r2SCAN+rVV10 gives a (001)-oriented surface of Ag2ZrF7 in C2/c, #15 an ionization potential of 8.33 eV.

r2SCAN meta-GGA gives Ti8O13 in C2/m, #12 a volume of 10.8 Å³/atom.